Computed values

| Crystal | Symmetry | Case | Functional | Remark | Result |
|---|---|---|---|---|---|
| HF attack on a Zr(OH)2F-OZr(OH)3 cluster representing ZrO2 with Zr–O bond rupture in aqueous medium | - | explicit solvation by 3 further H2O, 1 mol dm⁻³ etchant, mechanism in which the metal first coordinates the new ligand | PBE0-D3(BJ)/SMD//B3LYP-D4 | this method missed its lab check; the change with temperature is unreliable; the metal has fewer neighbors than in many solids, so may react far more easily than its film; the metal may hold too few waters; ωB97M-V's barriers on metals are below measured ones; forms with a further bridge, which can be much lower, were left out | log10 of the Eyring rate per bond in s⁻¹ (80 °C, 1 mol/L of etchant) 6.2 |
| amorphous In-Ga-Zn oxide (In:Ga:Zn = 2:1:3) | - | 15 O atoms (those within 4 Å of the defect) at an O vacancy holding one H (charge -1; as H on metal; the missing O was bonded to 1 In, 1 Ga and 1 Zn; nearest metals Zn at 1.7 Å, Ga at 1.7 Å, In at 2.3 Å, In at 2.8 Å and Zn at 3.2 Å) | DFT (r2SCAN) | not checked against measurements; a learned potential made the glass; it may ionize in a larger cell; metals trap two of the electrons, and in HSE06 such forms are almost never as stable as charge +1; without the cell's charged background, about 0.2 eV higher per unit of positive charge | mean initial-state O 1s binding-energy shift (relative to the same atoms without the defect) -0.15 eV |
| Si–H bond cleavage by water, assisted by aqueous H3PO4, in Si(SiH3)2(OH)-H (a cluster model of Si) | - | 3 additional explicit water molecules, 1 M etchant, associative mechanism | ωB97M-V/SMD//B3LYP-D4 | this method missed its lab check | gas-phase electronic part of the Gibbs energy barrier at 25 °C 32.2 kJ/mol; continuum solvation part of the Gibbs energy barrier at 25 °C 22.6 kJ/mol; zero-point part of the Gibbs energy barrier at 25 °C -5.6 kJ/mol; thermal enthalpy part of the Gibbs energy barrier at 25 °C -3.4 kJ/mol; entropic (-TΔS) part of the Gibbs energy barrier at 25 °C 61.7 kJ/mol |
| Sn_n cluster (n = 2) on silylated α-cristobalite SiO2(101) (OSiMe3 coverage 2.4 nm⁻², OH coverage 2.4 nm⁻²) | - | non-reacted adsorption configuration | r²SCAN+rVV10 | this method missed its lab check; may include a change of the surface itself; an atom lies within the surface | energy of the heaped or upright form less the flat-lying form -0.26 eV |
| the gas-phase protolysis Rh(C2H4)2Cp + PH3 → Rh(C2H4)2(PH2) + CpH | - | - | transition-state theory with Eckart tunneling on PW6B95-D3(BJ)//ωB97X-D3(BJ) | the same calculation in ωB97M-V missed its lab check on rates | log10 of the rate constant in cm³ molecule⁻¹ s⁻¹ (100 °C, high-pressure limit) -32.7; log10 of the rate constant in cm³ molecule⁻¹ s⁻¹ (200 °C, high-pressure limit) -28.7; log10 of the rate constant in cm³ molecule⁻¹ s⁻¹ (300 °C, high-pressure limit) -26.1; log10 of the rate constant in cm³ molecule⁻¹ s⁻¹ (400 °C, high-pressure limit) -24.2 |
| a free-standing (112) film of 8 cation layers cut from tetragonal (P42/nmc) Hf0.5Zr0.5O2 | - | indexed on a 3.6 × 3.6 × 5.2 Å cell, Hf and Zr in alternate planes, with 1 × (O replaced by 2 Cl) on each face per 37 Å² cell | r²SCAN+rVV10 | not checked against measurements; it may have no barrier to the lower form; only metastable | spacing between cation layers 1 and 2 (counted from the face with the higher vacuum level) 1.610 Å; spacing between cation layers 2 and 3 (counted from the face with the higher vacuum level) 1.973 Å; spacing between cation layers 3 and 4 (counted from the face with the higher vacuum level) 1.761 Å; spacing between cation layers 4 and 5 (counted from the face with the higher vacuum level) 1.876 Å; spacing between cation layers 5 and 6 (counted from the face with the higher vacuum level) 1.764 Å; spacing between cation layers 6 and 7 (counted from the face with the higher vacuum level) 1.927 Å |
| bilayer of SnSSe (S-Sn-Se from the bottom) on SnSSe (Se-Sn-S from the bottom) in AcB CbA stacking | - | site order: bottom to top, uppercase = anion | rev-vdW-DF2 | not checked against measurements | calculated band gap 0.65 eV |
| elementary step MoOCl4(ads) + SiCl3(ads) → MoOCl3(ads) + SiCl4(ads) on Mo/Si-terminated tetragonal MoSi2(110) | - | - | r²SCAN+rVV10//rev-vdW-DF2 | the same calculation in rev-vdW-DF2 missed its lab check | activation barrier from the separately adsorbed reactants 0.60 eV |
| GaN(10-10) with 1 ML of NH2 on Ga and 1 ML of H on N (1 ML = one per top-layer atom of that element) | - | surface Ga atom (bonded to 3 N, and to C of the adsorbate; 1.7 Å below the adsorbate-free surface's top heavy atom) beside reacted CO (turned into CH2NO (with NH2 from the slab, on Ga)), surface coverage 1.01 nm⁻² | HSE06 ΔSCF on r²SCAN+rVV10 geometries | its lab check passed, but had no case like this; other products may be lower | core-level Ga 2p3/2 binding-energy shift (relative to the substrate's own line) 0.11 eV |
| Si-doped wurtzite Zn0.67Mg0.33O with Si on 4.17% of cation sites and charge-compensating vacancies on 4.17% of cation sites | - | zero external stress, random alloy modelled by one Zn28Mg16Si2O48 SQS | hybrid DFT (HSE06) | the same calculation in r2SCAN+rVV10 missed its lab check | optical permittivity perpendicular to c 3.22; optical permittivity along c 3.27 |
| H-Ge(111) surface with each top Ge atom singly terminated | - | etch step (*Ge)3GeH + I(g) → (*Ge)3Ge• + HI(g) (I• taking H), in-plane cell area of 1.25 nm² | HSE06-D3(BJ)//r²SCAN+rVV10 with a ωB97M-V cluster correction | not checked against measurements; its electronic state is in doubt; without the halogen atom's spin-orbit coupling | adsorption energy before reaction (negative if bound) -0.39 eV |
| Si(100)-(2×1), with one OH and one H on each dimer, and every OH on the same side of the row | - | surface Si atom (bonded to H and 2 Si, and to C of the adsorbate; 1.4 Å below the adsorbate-free surface's top heavy atom) beside reacted NiCp2 (inserted into a surface Si-Si bond), coverage 0.85 per nm² | r²SCAN on r²SCAN+rVV10 geometries | the surface is metastable, as it has a lower form; other products may be lower | Bader charge of Si (ground state) 1.30 e; Bader charge of Si (with the core hole, counting its charge) -0.06 e |
| amorphous oxide with a metal composition of In:Ga:Zn = 4:1:1 | - | O atom (neighbours Ga at 1.93 Å (which has 4 O), In at 2.11 Å (5 O), In at 2.13 Å (5 O), In at 2.24 Å (6 O)), quenched sample no. 5, free of defects | DFT (r2SCAN) | not checked against measurements; a learned potential made the glass | initial-state O 1s binding-energy shift (relative to its element's mean in the defect-free film) 0.86 eV |
| amorphous indium zinc oxide with an atomic In:Zn ratio of 1:2 | - | In atom (bonded to 5 O; 3.49 Å from the defect) at an O vacancy holding one H (charge -1; as H on metal; the missing O was bonded to 2 In and 2 Zn; nearest metals Zn at 1.9 Å, In at 2.1 Å, Zn at 2.4 Å, In at 2.5 Å and Zn at 2.9 Å) | DFT (r2SCAN) | not checked against measurements; a learned potential made the glass; it may ionize in a larger cell; metals trap two of the electrons, and in HSE06 such forms are almost never as stable as charge +1; includes a lasting rearrangement of the glass; without the cell's charged background, about 0.2 eV higher per unit of positive charge; with the core hole its sign may differ | initial-state In 1s binding-energy shift (relative to its element's mean in the defect-free film) 0.07 eV; initial-state In 1s binding-energy shift (relative to the same atom without the defect) 0.12 eV |
| SiH3Cl* → SiH3* + Cl* on the Si-terminated TaSi2(10-12) surface with 3.9 N(CH3)2/nm² preadsorbed | - | A = 1.53 nm² | harmonic transition-state theory on optB88-vdW//rev-vdW-DF2 | the same calculation in rev-vdW-DF2 missed its lab check on clean surfaces' barriers; the surface itself rearranges; the layer rearranges into a higher form than its reference, and a lower one may exist | log10 of the backward rate constant in s⁻¹ (300 °C, per site at unit coverages) 0.6 |
| wurtzite AlN | P63mc | C on N's site next to Zr on Al's site, charge -1, spin 1/2, about Cs symmetry, nucleus: N with 3 Al at 1.84 to 1.88 Å and 1 Zr at 2.09 Å, 2.09 Å from the atom with the most spin, mean of 2 alike | hybrid DFT (HSE06) | - | quadrupole coupling eQVzz/h of ¹⁴N -1.00 MHz; field-gradient asymmetry η 0.62; net spin on the atom (in its Voronoi cell) 0.045 electrons; net p spin on the atom (in its PAW sphere) 0.007 electrons |